Calculations on (tert-butylimido)tris(dimethylamido)tantalum adsorbed on a full inhibitor layer of aniline (bound by aniline → C6H6N* + ½ H2; 1.9 per nm²), less one molecule per cell, on bare (0001) face of ruthenium (1.57 nm² slab cell, gas phase at 10 Pa) with transition-state theory on r2SCAN+rVV10 (remark: not checked against measurements; with estimated vibrations) yield a log10 of the equilibrium fractional coverage by the intact molecule at 250 °C, ignoring reactions of 0.0.
Calculations on tricarbonyl(trimethylenemethane)ruthenium adsorbed on a full inhibitor layer of (dimethylamino)trimethylsilane (bound by SiMe3(NMe2) + H* → SiC3H9* + C2H7N; 0.7 per nm²) on methylated amorphous SiO2 (a model of SiOCH), with 2.8 Si-CH3 and 1.4 OH per nm² (1.45 nm² cell, gas at 10 Pa) with transition-state theory on optB88-vdW//r2SCAN+rVV10 (remark: not checked against measurements; one patch of a glass that a learned potential made; the slab may have a lower form; with estimated vibrations) yield a log10 of the equilibrium fractional coverage by the intact molecule at 250 °C, ignoring reactions of -7.4.
Calculations on MoO2Cl2 adsorbed on a full inhibitor layer of butyltrihydroxysilane (bound by Si(nBu)(OH)3 + NH2* → SiC4H11O3* + NH3; 3.4 per nm²) on a-Si3N4 with an areal density of 4.3 per nm² for NH2 and 4.3 per nm² for NH (1.16 nm² slab cell, gas phase at 10 Pa) with transition-state theory on HSE06-D3(BJ)//r2SCAN+rVV10 (remark: not checked against measurements; one patch of a glass that a learned potential made; the slab has a lower form; with estimated vibrations) yield a log10 of the equilibrium fractional coverage by the intact molecule at 400 °C, ignoring reactions of -9.5.
Calculations on TaCl5 adsorbed on a full inhibitor layer of butanethiol (bound by BuSH → C4H9* + S* + ½ H2; 2.7 per nm²) on bare (110) face of tungsten (1.48 nm² slab cell, gas phase at 10 Pa) with transition-state theory on rev-vdW-DF2//r2SCAN+rVV10 (remark: not checked against measurements; it binds more strongly between the inhibitors; rates may be too high at low temperature; with estimated vibrations) yield a log10 of the equilibrium fractional coverage by the intact molecule at 400 °C, ignoring reactions of -8.1.